DFT results

Task: estimate the r2SCAN with HSE06 band edges result for As on F's site in rhombohedral YOF (R-3m) (in the growth that favours it most, with chemical potentials relative to the elements of 0 eV for As and -4.97 eV for F) (remark: an unsure finite-size correction; not checked against measurements).
Answer: defect formation energy at the valence band maximum (q = +4) -6.03 eV and defect formation energy at the valence band maximum (q = +3) -3.10 eV

Task: estimate the r2SCAN with HSE06 band edges result for cobalt incorporated on the cadmium sublattice (CoCd) in zincblende CdS (optimal growth conditions for doping, Co at 0 eV and Cd at -0.56 eV on a chemical-potential scale where the pure elements are 0) (remark: not checked against measurements).
Answer: defect formation energy at the valence band maximum (q = +1) 0.01 eV, defect formation energy at the valence band maximum (q = 0) 0.25 eV, defect formation energy at the valence band maximum (q = -1) 2.81 eV and defect formation energy E^f for a mid-gap Fermi level 0.25 eV

Task: estimate the r2SCAN with HSE06 band edges result for copper incorporated on the aluminum sublattice (CuAl) in alpha-Al2O3 (#167) (optimal growth conditions for doping, Cu at -0.47 eV and Al at -6.62 eV on a chemical-potential scale where the pure elements are 0) (remark: not checked against measurements).
Answer: defect formation energy at the valence band maximum (q = +2) -0.62 eV, defect formation energy at the valence band maximum (q = +1) -0.04 eV, defect formation energy at the valence band maximum (q = 0) 1.00 eV, defect formation energy at the valence band maximum (q = -1) 4.21 eV, defect formation energy at the valence band maximum (q = -2) 9.37 eV and defect formation energy E^f for a mid-gap Fermi level 0.16 eV

Q: What does r2SCAN with HSE06 band edges + a polaron self-interaction correction give for hafnium incorporated on the germanium sublattice (HfGe) in alpha-quartz GeO2 (optimal growth conditions for doping, Hf at -6.41 eV and Ge at 0 eV on a chemical-potential scale where the pure elements are 0) (remark: not checked against measurements)?
A: The defect formation energy at the valence band maximum (q = +1) is 0.56 eV.

Q: What does r2SCAN with HSE06 band edges give for interstitial cobalt (Co_i) in cubic BP (under the most favourable growth conditions for the dopant, Δμ_Co = -0.36 eV relative to the elemental phase) (remark: a lower state may be missing; not checked against measurements)?
A: The defect formation energy at the valence band maximum (q = +1) is 2.67 eV, the defect formation energy at the valence band maximum (q = 0) is 3.65 eV, the defect formation energy at the valence band maximum (q = -1) is 5.17 eV and the defect formation energy E^f for a mid-gap Fermi level is 3.65 eV.

Task: estimate the r2SCAN with HSE06 band edges result for interstitial boron (B_i) in wurtzite BeO (#186) (under the most favourable growth conditions for the dopant, Δμ_B = 0 eV relative to the elemental phase) (remark: a lower state may be missing; an unsure finite-size correction; not checked against measurements).
Answer: defect formation energy at the valence band maximum (q = -3) 30.89 eV

Task: estimate the r2SCAN with HSE06 band edges result for boron incorporated on the hafnium sublattice (BHf) in HfO2 (#137) (optimal growth conditions for doping, B at -4.87 eV and Hf at -9.07 eV on a chemical-potential scale where the pure elements are 0) (remark: not checked against measurements).
Answer: defect formation energy at the valence band maximum (q = +3) -1.31 eV, defect formation energy at the valence band maximum (q = +2) -0.07 eV, defect formation energy at the valence band maximum (q = -1) 4.59 eV and defect formation energy E^f for a mid-gap Fermi level 1.41 eV

Task: estimate the r2SCAN with HSE06 band edges result for interstitial carbon (C_i) in anatase TiO2 (#141) (under the most favourable growth conditions for the dopant, Δμ_C = 0 eV relative to the elemental phase) (remark: a lower state may be missing; not checked against measurements).
Answer: defect formation energy at the valence band maximum (q = +4) -8.93 eV, defect formation energy at the valence band maximum (q = +2) -1.77 eV, defect formation energy at the valence band maximum (q = 0) 5.05 eV and defect formation energy E^f for a mid-gap Fermi level -1.67 eV

Task: estimate the r2SCAN+rVV10 with HSE06 band edges + a hydrogenic model with r2SCAN's band mass result for Cl on Se's site in γ-InSe (R3m) (on the 3a site with 3 In neighbours at a mean 2.65 Å, in the growth that favours it most, with chemical potentials relative to the elements of -2.02 eV for Cl and -1.31 eV for Se) (remark: not checked against measurements).
Answer: defect formation energy at the valence band maximum (q = 0) 1.14 eV

Task: estimate the r2SCAN with HSE06 band edges result for H on As's site in cubic BAs (F-43m) (in the growth that favours it most, with chemical potentials relative to the elements of -0.71 eV for H and 0 eV for As) (remark: not checked against measurements).
Answer: defect formation energy at the valence band maximum (q = -1) 6.09 eV and defect formation energy at the valence band maximum (q = -2) 8.50 eV

Q: What does r2SCAN with HSE06 band edges give for rhodium incorporated on the gallium sublattice (RhGa) in zincblende GaAs (optimal growth conditions for doping, Rh at -0.93 eV and Ga at -0.52 eV on a chemical-potential scale where the pure elements are 0) (remark: not checked against measurements)?
A: The defect formation energy at the valence band maximum (q = +2) is 1.86 eV, the defect formation energy at the valence band maximum (q = +1) is 1.86 eV, the defect formation energy at the valence band maximum (q = 0) is 2.32 eV, the defect formation energy at the valence band maximum (q = -1) is 3.20 eV, the defect formation energy at the valence band maximum (q = -2) is 4.54 eV and the defect formation energy E^f for a mid-gap Fermi level is 2.32 eV.

Q: What does r2SCAN+rVV10 with HSE06 band edges give for phosphorus incorporated on the arsenic sublattice (PAs) in α-As2Se3 (4e site, 3 × Se at avg. 2.42 Å, most favorable growth limit for this defect, Δμ(P) = -0.14 eV, Δμ(As) = -0.32 eV vs. the elements) (remark: not checked against measurements)?
A: The defect formation energy at the valence band maximum (q = 0) is 0.01 eV, the defect formation energy at the valence band maximum (q = -2) is 4.41 eV and the defect formation energy E^f for a mid-gap Fermi level is 0.01 eV.

Q: What does r2SCAN+rVV10 with HSE06 band edges give for nickel incorporated on the indium sublattice (NiIn) in zincblende InP (#216) (optimal growth conditions for doping, Ni at -0.65 eV and In at -0.37 eV on a chemical-potential scale where the pure elements are 0) (remark: not checked against measurements)?
A: The defect formation energy at the valence band maximum (q = 0) is 2.05 eV, the defect formation energy at the valence band maximum (q = -1) is 2.66 eV, the defect formation energy at the valence band maximum (q = -2) is 4.07 eV, the defect formation energy at the valence band maximum (q = -3) is 6.09 eV and the defect formation energy E^f for a mid-gap Fermi level is 1.95 eV.

Q: What does r2SCAN with HSE06 band edges give for Ge on La's site in hexagonal La2O3 (P-3m1) (with chemical potentials relative to the elements of 0 eV for Ge and 0 eV for La) (remark: not checked against measurements)?
A: The defect formation energy at the valence band maximum (q = +1) is 2.59 eV, the defect formation energy at the valence band maximum (q = 0) is 6.28 eV, the defect formation energy at the valence band maximum (q = -1) is 9.07 eV and the defect formation energy E^f for a mid-gap Fermi level is 5.23 eV.

Q: What does r2SCAN+rVV10 with HSE06 band edges + a hydrogenic model with r2SCAN's band mass give for tungsten incorporated on the tin sublattice (WSn) in alpha-SnO (optimal growth conditions for doping, W at -0.73 eV and Sn at 0 eV on a chemical-potential scale where the pure elements are 0) (remark: an unsure finite-size correction; not checked against measurements)?
A: The defect formation energy at the valence band maximum (q = +1) is 3.11 eV and the defect formation energy at the valence band maximum (q = 0) is 3.37 eV.

Q: What does r2SCAN+rVV10 with HSE06 band edges give for gallium incorporated on the antimony sublattice (GaSb) in alpha-Sb2Te3 (optimal growth conditions for doping, Ga at -0.62 eV and Sb at 0 eV on a chemical-potential scale where the pure elements are 0) (remark: an unsure finite-size correction; not checked against measurements)?
A: The defect formation energy at the valence band maximum (q = 0) is 0.62 eV, the defect formation energy at the valence band maximum (q = -1) is 0.76 eV, the defect formation energy at the valence band maximum (q = -2) is 0.95 eV and the defect formation energy E^f for a mid-gap Fermi level is 0.52 eV.

Q: What does HSE give for S on O's site in Pb2ZrTiO6 (R3m) (on the 9b site with 1 Ti + 1 Zr neighbours at a mean 2.05 Å, with the pure elements as reservoirs) (remark: an unsure finite-size correction; not checked against measurements)?
A: The defect formation energy at the valence band maximum (q = +6) is -4.40 eV.

Task: estimate the r2SCAN with HSE06 band edges result for B on Si's site in Si2ON2 (Cmc21) (in the growth that favours it most, with chemical potentials relative to the elements of -1.72 eV for B and -1.69 eV for Si) (remark: not checked against measurements).
Answer: defect formation energy at the valence band maximum (q = -1) 4.88 eV and defect formation energy E^f for a mid-gap Fermi level 1.58 eV

Q: What does r2SCAN with HSE06 band edges give for iron incorporated on the magnesium sublattice (FeMg) in B1 MgO (optimal growth conditions for doping, Fe at 0 eV and Mg at -3.06 eV on a chemical-potential scale where the pure elements are 0) (remark: not checked against measurements)?
A: The defect formation energy at the valence band maximum (q = +2) is -3.34 eV, the defect formation energy at the valence band maximum (q = +1) is -2.67 eV, the defect formation energy at the valence band maximum (q = 0) is 0.58 eV, the defect formation energy at the valence band maximum (q = -1) is 6.57 eV and the defect formation energy E^f for a mid-gap Fermi level is 0.58 eV.

Q: What does r2SCAN with HSE06 band edges give for S on O's site in B-Ta2O5 (C2/c) (on the 4e site with 2 Ta neighbours at a mean 1.91 Å, in the growth that favours it most, with chemical potentials relative to the elements of -0.18 eV for S and -3.04 eV for O) (remark: the defect may not keep this charge in a larger cell; not checked against measurements)?
A: The defect formation energy at the valence band maximum (q = -1) is 6.05 eV and the defect formation energy at the valence band maximum (q = -2) is 10.94 eV.

Q: What does r2SCAN with HSE06 band edges give for interstitial fluorine (F_i) in wurtzite InN (μ_F = -3.76 eV referenced to elemental F) (remark: an unsure finite-size correction; a lower state may be missing; not checked against measurements)?
A: The defect formation energy at the valence band maximum (q = +1) is 3.27 eV, the defect formation energy at the valence band maximum (q = -1) is 3.23 eV and the defect formation energy E^f for a mid-gap Fermi level is 2.90 eV.

Q: What does HSE give for interstitial manganese (Mn_i) in alpha-Si3N4 (#159) (atoms exchanged with reservoirs of the pure elements) (remark: a lower state may be missing; a hybrid suits this metal reservoir poorly; not checked against measurements)?
A: The defect formation energy at the valence band maximum (q = -4) is 25.65 eV.

Task: estimate the HSE result for interstitial arsenic (As_i) in zincblende BN (atoms exchanged with reservoirs of the pure elements) (remark: a lower state may be missing; the guest may have taken a host atom's site; not checked against measurements).
Answer: defect formation energy at the valence band maximum (q = +3) 11.53 eV

Task: estimate the r2SCAN+rVV10 with HSE06 band edges result for chromium incorporated on the germanium sublattice (CrGe) in rhombohedral GeTe (optimal growth conditions for doping, Cr at -1.27 eV and Ge at 0 eV on a chemical-potential scale where the pure elements are 0) (remark: not checked against measurements).
Answer: defect formation energy at the valence band maximum (q = +1) 1.00 eV, defect formation energy at the valence band maximum (q = 0) 1.11 eV, defect formation energy at the valence band maximum (q = -1) 1.58 eV and defect formation energy E^f for a mid-gap Fermi level 1.11 eV